Task: estimate the B3LYP-D4/C-PCM with 12 explicit outer waters result for the aqueous [Fe(C3H3O4)(H2O)5]²⁺ ion (octahedral, sextet, ligand bound by 1 carboxyl O, protonated at carboxyl O; ligand, in any protonation state: malonate).
Answer: average bond distance between Fe and the carboxyl O of the ligand 1.974 Å, average Fe–Ow bond distance 2.048 Å, number of H-bonds donated by the solute to the outer waters 9 and number of H-bonds accepted by the solute from the outer waters 2

Task: estimate the B3LYP-D4/C-PCM with 12 explicit outer waters result for aqueous [Fe(C2F3O2)(H2O)5]²⁺ (octahedral, sextet, ligand bound by 1 carboxyl O; ligand, in any protonation state: trifluoroacetate).
Answer: average bond distance between Fe and the carboxyl O of the ligand 2.005 Å, average Fe–Ow bond distance 2.049 Å, number of H-bonds donated by the solute to the outer waters 8 and number of H-bonds accepted by the solute from the outer waters 3

Task: estimate the B3LYP-D4/C-PCM with 12 explicit outer waters result for aqueous [Fe(C6H5O7)(H2O)3]⁻ (octahedral, quintet, ligand bound by 1 alcohol OH and 2 carboxyl O, protonated at coordinated alcohol O; ligand, in any protonation state: citrate).
Answer: average bond distance between Fe and the carboxyl O of the ligand 2.119 Å, mean bond length from Fe to the ligand's alcohol OH 2.224 Å, average Fe–Ow bond distance 2.141 Å, number of H-bonds donated by the solute to the outer waters 6 and number of H-bonds accepted by the solute from the outer waters 9

Q: What does B3LYP-D4/C-PCM with 12 explicit outer waters give for the aqueous [Fe(C2HO4)(H2O)5]²⁺ ion (octahedral, sextet, ligand bound by 1 carboxyl O, protonated at carboxyl O; ligand, in any protonation state: oxalate)?
A: The average bond distance between Fe and the carboxyl O of the ligand is 1.981 Å, the average Fe–Ow bond distance is 2.043 Å, the number of H-bonds donated by the solute to the outer waters is 10 and the number of H-bonds accepted by the solute from the outer waters is 1.

Q: What does B3LYP-D4/C-PCM with 12 explicit outer waters give for the [Fe(C7H3NO4)(H2O)3]⁺ cation in water (octahedral, sextet, ligand bound by 2 carboxyl O and 1 ring N; ligand, in any protonation state: dipicolinate) (remark: a structure keeps a stray imaginary mode)?
A: The average bond distance between Fe and the carboxyl O of the ligand is 2.046 Å, the average distance from iron to the nitrogen donor in the ligand's ring is 2.093 Å, the average Fe–Ow bond distance is 2.036 Å, the number of H-bonds donated by the solute to the outer waters is 6 and the number of H-bonds accepted by the solute from the outer waters is 4.

Task: estimate the B3LYP-D4/C-PCM with 12 explicit outer waters result for the [Fe(C4H5NO4)(H2O)3]⁺ cation in water (octahedral, sextet, ligand bound by 1 amine N and 2 carboxyl O; ligand, in any protonation state: iminodiacetate).
Answer: average bond distance between Fe and the carboxyl O of the ligand 1.976 Å, average Fe–N(amino) bond distance 2.211 Å, average Fe–Ow bond distance 2.054 Å, number of H-bonds donated by the solute to the outer waters 6 and number of H-bonds accepted by the solute from the outer waters 3

Task: estimate the B3LYP-D4/C-PCM with 12 explicit outer waters result for [Fe(C4H4O6)(H2O)3] in water (octahedral, quintet, ligand bound by 1 alcohol OH and 2 carboxyl O, protonated at alcohol O and coordinated alcohol O; ligand, in any protonation state: L-tartrate).
Answer: average bond distance between Fe and the carboxyl O of the ligand 2.154 Å, mean bond length from Fe to the ligand's alcohol OH 2.186 Å, average Fe–Ow bond distance 2.128 Å, number of H-bonds donated by the solute to the outer waters 7 and number of H-bonds accepted by the solute from the outer waters 5